Simulation summary

a single Co adatom on Al(111) with Co in a quarter of its top layer / DFT-PBEsol (remark: not checked against measurements; the search for paths was incomplete; a lower site may have been missed; the adatom is metastable, as it's lower once it enters or rearranges the surface; it may sink or react before it hops; the adatom is partly embedded, or the surface buckles under it; probably depends on the cell's size; the clean slab's structure differs between functionals; the added element's arrangement is assumed) / Ea for hopping along the second-fastest diffusion direction: 3.030 eV